r2SCAN meta-GGA predicts that B₂BeO₄ in P1, #1 has a formation energy per atom of -2.67 eV/atom.
r2SCAN meta-GGA gives BiN₃Th₃ in C2/m, #12 a formation energy per atom of -1.75 eV/atom.